First-principles data

According to SCAN, HgZnSe$_{2}$ (Cm, no. 8) (remark: doubtful: it includes the strain energy of another functional's geometry) has a ΔE$_{mix}$ vs. P63mc ZnSe and P63mc HgSe of 22.22 meV/atom.